Simulation summary

According to HSE, Mo$_\text{In}$ in bixbyite indium sesquioxide (space group No. 206) (in its lowest form at each charge) (remark: the supercell may bias an open shell's anisotropy; not checked against measurements) has a change in formation energy at a hydrostatic volume change of -1.5% (charge +1, Fermi level at the valence band top) of -67 meV, a change in formation energy at a hydrostatic volume change of +1.5% (charge +1, Fermi level at the valence band top) of 66 meV, a change in formation energy at -2% biaxial strain in the (001) plane in the most favourable orientation (charge +1, Fermi level at the valence band top) of -64 meV, a change in formation energy at +2% biaxial strain in the (001) plane in the most favourable orientation (charge +1, Fermi level at the valence band top) of 115 meV, a change in formation energy at -1% strain under uniaxial stress along [110] in the most favourable orientation (charge +1, Fermi level at the valence band top) of -20 meV and a change in formation energy at +1% strain under uniaxial stress along [110] in the most favourable orientation (charge +1, Fermi level at the valence band top) of 8 meV.

According to HSE, the F$_\text{O}$–As$_\text{Ge}$ pair in argutite (germanium oxide) (in its lowest form at each charge) (remark: not checked against measurements) has a change in formation energy at a hydrostatic volume change of -1.5% (charge 0) of 250 meV, a change in formation energy at a hydrostatic volume change of +1.5% (charge 0) of -246 meV, a change in formation energy at -2% biaxial strain in the (001) plane (charge 0) of 387 meV, a change in formation energy at +2% biaxial strain in the (001) plane (charge 0) of -344 meV, a change in formation energy at -1% strain under uniaxial stress along [100] (charge 0) of 48 meV and a change in formation energy at +1% strain under uniaxial stress along [100] (charge 0) of -53 meV.

At the HSE level, the H$_\text{i}$–F$_\text{O}$ pair in low quartz (silicon dioxide) (in its lowest form at each charge) (remark: the pair may not be bound; not checked against measurements) shows a change in formation energy at a hydrostatic volume change of -1.5% (charge +2, Fermi level at the valence band top) of -24 meV, a change in formation energy at a hydrostatic volume change of +1.5% (charge +2, Fermi level at the valence band top) of 35 meV, a change in formation energy at -2% biaxial strain in the (001) plane (charge +2, Fermi level at the valence band top) of -61 meV, a change in formation energy at +2% biaxial strain in the (001) plane (charge +2, Fermi level at the valence band top) of 104 meV, a change in formation energy at -1% strain under uniaxial stress along [100] in the most favourable orientation (charge +2, Fermi level at the valence band top) of -48 meV and a change in formation energy at +1% strain under uniaxial stress along [100] in the most favourable orientation (charge +2, Fermi level at the valence band top) of 19 meV.

At the HSE level, the N$_\text{i}$–N$_\text{i}$ pair in diamond cubic elemental silicon (in its lowest form at each charge) shows a change in formation energy at a hydrostatic volume change of -1.5% (charge 0) of 127 meV, a change in formation energy at a hydrostatic volume change of +1.5% (charge 0) of -121 meV, a change in formation energy at -2% biaxial strain in the (001) plane in the most favourable orientation (charge 0) of -193 meV, a change in formation energy at +2% biaxial strain in the (001) plane in the most favourable orientation (charge 0) of -402 meV, a change in formation energy at -1% strain under uniaxial stress along [110] in the most favourable orientation (charge 0) of -82 meV and a change in formation energy at +1% strain under uniaxial stress along [110] in the most favourable orientation (charge 0) of -156 meV.

According to HSE, the H$_\text{i}$–C$_\text{Si}$ pair in 4H-carborundum (in its lowest form at each charge) (remark: not checked against measurements) has a change in formation energy at a hydrostatic volume change of -1.5% (charge -1, Fermi level at the valence band top) of -28 meV, a change in formation energy at a hydrostatic volume change of +1.5% (charge -1, Fermi level at the valence band top) of 23 meV, a change in formation energy at -2% biaxial strain in the (001) plane (charge -1, Fermi level at the valence band top) of 2 meV, a change in formation energy at +2% biaxial strain in the (001) plane (charge -1, Fermi level at the valence band top) of -237 meV, a change in formation energy at -1% strain under uniaxial stress along [100] in the most favourable orientation (charge -1, Fermi level at the valence band top) of -162 meV and a change in formation energy at +1% strain under uniaxial stress along [100] in the most favourable orientation (charge -1, Fermi level at the valence band top) of -122 meV.

At the HSE level, the O$_\text{i}$–Ti$_\text{Hf}$ pair in monoclinic hafnium dioxide (in its lowest form at each charge) (remark: the supercell may bias an open shell's anisotropy; not checked against measurements) shows a change in formation energy at a hydrostatic volume change of -1.5% (charge +1, Fermi level at the valence band top) of 39 meV, a change in formation energy at a hydrostatic volume change of +1.5% (charge +1, Fermi level at the valence band top) of -35 meV, a change in formation energy at -2% biaxial strain in the (001) plane (charge +1, Fermi level at the valence band top) of -190 meV, a change in formation energy at +2% biaxial strain in the (001) plane (charge +1, Fermi level at the valence band top) of 92 meV, a change in formation energy at -1% strain under uniaxial stress along [100] (charge +1, Fermi level at the valence band top) of -5 meV and a change in formation energy at +1% strain under uniaxial stress along [100] (charge +1, Fermi level at the valence band top) of 12 meV.

At the HSE level, the Va$_\text{Ga}$–F$_\text{O}$ pair in monoclinic gallia (in its lowest form at each charge) (remark: not checked against measurements) shows a change in formation energy at a hydrostatic volume change of -1.5% (charge -2, Fermi level at the valence band top) of -19 meV, a change in formation energy at a hydrostatic volume change of +1.5% (charge -2, Fermi level at the valence band top) of -1 meV, a change in formation energy at -2% biaxial strain in the (001) plane (charge -2, Fermi level at the valence band top) of -375 meV, a change in formation energy at +2% biaxial strain in the (001) plane (charge -2, Fermi level at the valence band top) of 66 meV, a change in formation energy at -1% strain under uniaxial stress along [100] (charge -2, Fermi level at the valence band top) of 58 meV and a change in formation energy at +1% strain under uniaxial stress along [100] (charge -2, Fermi level at the valence band top) of -67 meV.

At the HSE level, the Zn$_\text{Ga}$–Zn$_\text{Ga}$ pair in indium gallium zinc oxide (InGaZnO$_4$) (space group No. 10) (with its cations ordered, in its lowest form at each charge) (remark: the supercell may bias an open shell's anisotropy; not checked against measurements) shows a change in formation energy at a hydrostatic volume change of -1.5% (charge -1, Fermi level at the valence band top) of 93 meV, a change in formation energy at a hydrostatic volume change of +1.5% (charge -1, Fermi level at the valence band top) of -99 meV, a change in formation energy at -2% biaxial strain in the (001) plane (charge -1, Fermi level at the valence band top) of 243 meV, a change in formation energy at +2% biaxial strain in the (001) plane (charge -1, Fermi level at the valence band top) of -202 meV, a change in formation energy at -1% strain under uniaxial stress along [100] (charge -1, Fermi level at the valence band top) of 8 meV and a change in formation energy at +1% strain under uniaxial stress along [100] (charge -1, Fermi level at the valence band top) of -8 meV.

At the GGA-PBEsol level, Rh$_\text{Ti}$ in C54-titanium disilicide (remark: not checked against measurements) shows a change in formation energy at a hydrostatic volume change of -1.5% of -59 meV, a change in formation energy at a hydrostatic volume change of +1.5% of 57 meV, a change in formation energy at -2% biaxial strain in the (001) plane of -185 meV, a change in formation energy at +2% biaxial strain in the (001) plane of 101 meV, a change in formation energy at -1% strain under uniaxial stress along [100] of -49 meV and a change in formation energy at +1% strain under uniaxial stress along [100] of 40 meV.

According to HSE, the Va$_\text{C}$–Si$_\text{C}$ pair in diamond (carbon) (in its lowest form at each charge) has a change in formation energy at a hydrostatic volume change of -1.5% (charge -2, Fermi level at the valence band top) of 136 meV, a change in formation energy at a hydrostatic volume change of +1.5% (charge -2, Fermi level at the valence band top) of -140 meV, a change in formation energy at -2% biaxial strain in the (001) plane in the most favourable orientation (charge -2, Fermi level at the valence band top) of 7 meV, a change in formation energy at +2% biaxial strain in the (001) plane in the most favourable orientation (charge -2, Fermi level at the valence band top) of -856 meV, a change in formation energy at -1% strain under uniaxial stress along [110] in the most favourable orientation (charge -2, Fermi level at the valence band top) of -199 meV and a change in formation energy at +1% strain under uniaxial stress along [110] in the most favourable orientation (charge -2, Fermi level at the valence band top) of -375 meV.

At the GGA-PBEsol level, Sn$_\text{Al}$ in CsCl-type ruthenium monoaluminide (remark: not checked against measurements) shows a change in formation energy at a hydrostatic volume change of -1.5% of 134 meV, a change in formation energy at a hydrostatic volume change of +1.5% of -128 meV, a change in formation energy at -2% biaxial strain in the (001) plane of 205 meV, a change in formation energy at +2% biaxial strain in the (001) plane of -161 meV, a change in formation energy at -1% strain under uniaxial stress along [100] of 33 meV and a change in formation energy at +1% strain under uniaxial stress along [100] of -29 meV.

According to GGA-PBEsol, Nb on Ir's site in fcc Ir (space group Fm-3m) (remark: this method missed its lab check) has a change in formation energy at a hydrostatic volume change of -1.5% of 94 meV, a change in formation energy at a hydrostatic volume change of +1.5% of -93 meV, a change in formation energy at -2% biaxial strain in the (111) plane of 192 meV, a change in formation energy at +2% biaxial strain in the (111) plane of -180 meV, a change in formation energy at -1% strain under uniaxial stress along [100] of 26 meV and a change in formation energy at +1% strain under uniaxial stress along [100] of -28 meV.

At the HSE level, the H$_\text{i}$–C$_\text{Si}$ pair in zinc-blende SiGe (an ordered alloy, in its lowest form at each charge) (remark: not checked against measurements) shows a change in formation energy at a hydrostatic volume change of -1.5% (charge 0) of -64 meV, a change in formation energy at a hydrostatic volume change of +1.5% (charge 0) of 59 meV, a change in formation energy at -2% biaxial strain in the (001) plane in the most favourable orientation (charge 0) of -132 meV, a change in formation energy at +2% biaxial strain in the (001) plane in the most favourable orientation (charge 0) of 84 meV, a change in formation energy at -1% strain under uniaxial stress along [110] in the most favourable orientation (charge 0) of -79 meV and a change in formation energy at +1% strain under uniaxial stress along [110] in the most favourable orientation (charge 0) of -32 meV.

According to HSE, Mn$_\text{Ga}$ in 3C-gallium(III) phosphide (in its lowest form at each charge) (remark: not checked against measurements) has a change in formation energy at a hydrostatic volume change of -1.5% (charge 0) of 22 meV, a change in formation energy at a hydrostatic volume change of +1.5% (charge 0) of -24 meV, a change in formation energy at -2% biaxial strain in the (001) plane in the most favourable orientation (charge 0) of -54 meV, a change in formation energy at +2% biaxial strain in the (001) plane in the most favourable orientation (charge 0) of -168 meV and a change in formation energy at +1% strain under uniaxial stress along [110] in the most favourable orientation (charge 0) of -41 meV.

According to HSE, B on Si's site next to a vacancy of O in HfSiO4 (space group I41/amd) (in its lowest form at each charge) (remark: the supercell may bias an open shell's anisotropy; not checked against measurements) has a change in formation energy at a hydrostatic volume change of -1.5% (charge +2, Fermi level at the valence band top) of -34 meV, a change in formation energy at a hydrostatic volume change of +1.5% (charge +2, Fermi level at the valence band top) of 11 meV, a change in formation energy at -2% biaxial strain in the (001) plane (charge +2, Fermi level at the valence band top) of -68 meV, a change in formation energy at +2% biaxial strain in the (001) plane (charge +2, Fermi level at the valence band top) of -28 meV, a change in formation energy at -1% strain under uniaxial stress along [100] in the most favourable orientation (charge +2, Fermi level at the valence band top) of -76 meV and a change in formation energy at +1% strain under uniaxial stress along [100] in the most favourable orientation (charge +2, Fermi level at the valence band top) of -79 meV.

At the HSE level, Ba on Zr's site in monoclinic ZrO2 (space group P21/c) (in its lowest form at each charge) (remark: not checked against measurements) shows a change in formation energy at a hydrostatic volume change of -1.5% (charge -2, Fermi level at the valence band top) of 348 meV, a change in formation energy at a hydrostatic volume change of +1.5% (charge -2, Fermi level at the valence band top) of -381 meV, a change in formation energy at +2% biaxial strain in the (001) plane (charge -2, Fermi level at the valence band top) of -818 meV, a change in formation energy at -1% strain under uniaxial stress along [100] (charge -2, Fermi level at the valence band top) of 169 meV and a change in formation energy at +1% strain under uniaxial stress along [100] (charge -2, Fermi level at the valence band top) of -184 meV.

According to HSE, F on O's site next to interstitial H in cubic Y2O3 (space group Ia-3) (in its lowest form at each charge) (remark: the supercell may bias an open shell's anisotropy; not checked against measurements) has a change in formation energy at a hydrostatic volume change of -1.5% (charge -1, Fermi level at the valence band top) of 87 meV, a change in formation energy at a hydrostatic volume change of +1.5% (charge -1, Fermi level at the valence band top) of -87 meV, a change in formation energy at -2% biaxial strain in the (001) plane in the most favourable orientation (charge -1, Fermi level at the valence band top) of 82 meV, a change in formation energy at +2% biaxial strain in the (001) plane in the most favourable orientation (charge -1, Fermi level at the valence band top) of -178 meV, a change in formation energy at -1% strain under uniaxial stress along [110] in the most favourable orientation (charge -1, Fermi level at the valence band top) of -9 meV and a change in formation energy at +1% strain under uniaxial stress along [110] in the most favourable orientation (charge -1, Fermi level at the valence band top) of -47 meV.

According to HSE, P$_\text{Al}$ in sapphire (aluminium oxide) (in its lowest form at each charge) (remark: not checked against measurements) has a change in formation energy at a hydrostatic volume change of -1.5% (charge +2, Fermi level at the valence band top) of -48 meV, a change in formation energy at a hydrostatic volume change of +1.5% (charge +2, Fermi level at the valence band top) of 43 meV, a change in formation energy at -2% biaxial strain in the (001) plane (charge +2, Fermi level at the valence band top) of -18 meV, a change in formation energy at +2% biaxial strain in the (001) plane (charge +2, Fermi level at the valence band top) of 429 meV, a change in formation energy at -1% strain under uniaxial stress along [100] (charge +2, Fermi level at the valence band top) of -2 meV and a change in formation energy at +1% strain under uniaxial stress along [100] (charge +2, Fermi level at the valence band top) of 76 meV.

At the HSE level, Cr on Al's site in wurtzite AlN (space group P63mc) (in its lowest form at each charge) (remark: not checked against measurements) shows a change in formation energy at a hydrostatic volume change of -1.5% (charge +1, Fermi level at the valence band top) of 14 meV, a change in formation energy at a hydrostatic volume change of +1.5% (charge +1, Fermi level at the valence band top) of -12 meV, a change in formation energy at -2% biaxial strain in the (001) plane (charge +1, Fermi level at the valence band top) of -128 meV, a change in formation energy at +2% biaxial strain in the (001) plane (charge +1, Fermi level at the valence band top) of 122 meV, a change in formation energy at -1% strain under uniaxial stress along [100] in the most favourable orientation (charge +1, Fermi level at the valence band top) of -27 meV and a change in formation energy at +1% strain under uniaxial stress along [100] in the most favourable orientation (charge +1, Fermi level at the valence band top) of 24 meV.

At the HSE level, Ge$_\text{Si}$ in β-trisilicon tetranitride (space group No. 176) (in its lowest form at each charge) (remark: not checked against measurements) shows a change in formation energy at a hydrostatic volume change of -1.5% (charge -2, Fermi level at the valence band top) of 150 meV, a change in formation energy at a hydrostatic volume change of +1.5% (charge -2, Fermi level at the valence band top) of -164 meV, a change in formation energy at -2% biaxial strain in the (001) plane (charge -2, Fermi level at the valence band top) of 419 meV, a change in formation energy at +2% biaxial strain in the (001) plane (charge -2, Fermi level at the valence band top) of -549 meV, a change in formation energy at -1% strain under uniaxial stress along [100] in the most favourable orientation (charge -2, Fermi level at the valence band top) of -34 meV and a change in formation energy at +1% strain under uniaxial stress along [100] in the most favourable orientation (charge -2, Fermi level at the valence band top) of -161 meV.

At the HSE level, Al$_\text{La}$ in hexagonal lanthanum(III) oxide (space group No. 164) (in its lowest form at each charge) (remark: the supercell may bias an open shell's anisotropy; not checked against measurements) shows a change in formation energy at a hydrostatic volume change of -1.5% (charge +1, Fermi level at the valence band top) of -38 meV, a change in formation energy at a hydrostatic volume change of +1.5% (charge +1, Fermi level at the valence band top) of 19 meV, a change in formation energy at -2% biaxial strain in the (001) plane (charge +1, Fermi level at the valence band top) of -432 meV, a change in formation energy at +2% biaxial strain in the (001) plane (charge +1, Fermi level at the valence band top) of 373 meV, a change in formation energy at -1% strain under uniaxial stress along [100] in the most favourable orientation (charge +1, Fermi level at the valence band top) of -21 meV and a change in formation energy at +1% strain under uniaxial stress along [100] in the most favourable orientation (charge +1, Fermi level at the valence band top) of 7 meV.

At the GGA-PBEsol level, Zn$_\text{Ag}$ in fcc elemental silver (remark: this method missed its lab check) shows a change in formation energy at a hydrostatic volume change of -1.5% of -28 meV, a change in formation energy at a hydrostatic volume change of +1.5% of 26 meV, a change in formation energy at -2% biaxial strain in the (111) plane of -60 meV, a change in formation energy at +2% biaxial strain in the (111) plane of 27 meV, a change in formation energy at -1% strain under uniaxial stress along [100] of -3 meV and a change in formation energy at +1% strain under uniaxial stress along [100] of 1 meV.

At the GGA-PBEsol level, Mg$_\text{Cu}$ in θ-copper dialuminide (space group No. 140) (remark: not checked against measurements) shows a change in formation energy at a hydrostatic volume change of -1.5% of 127 meV, a change in formation energy at a hydrostatic volume change of +1.5% of -126 meV, a change in formation energy at -2% biaxial strain in the (001) plane of 220 meV, a change in formation energy at +2% biaxial strain in the (001) plane of -189 meV, a change in formation energy at -1% strain under uniaxial stress along [100] of 32 meV and a change in formation energy at +1% strain under uniaxial stress along [100] of -31 meV.

According to HSE, the H$_\text{i}$–B$_\text{Ga}$ pair in ZB gallium(III) arsenide (in its lowest form at each charge) has a change in formation energy at a hydrostatic volume change of -1.5% (charge +1, Fermi level at the valence band top) of -65 meV, a change in formation energy at a hydrostatic volume change of +1.5% (charge +1, Fermi level at the valence band top) of 62 meV, a change in formation energy at -2% biaxial strain in the (001) plane in the most favourable orientation (charge +1, Fermi level at the valence band top) of -51 meV, a change in formation energy at +2% biaxial strain in the (001) plane in the most favourable orientation (charge +1, Fermi level at the valence band top) of 181 meV, a change in formation energy at -1% strain under uniaxial stress along [110] in the most favourable orientation (charge +1, Fermi level at the valence band top) of 20 meV and a change in formation energy at +1% strain under uniaxial stress along [110] in the most favourable orientation (charge +1, Fermi level at the valence band top) of 20 meV.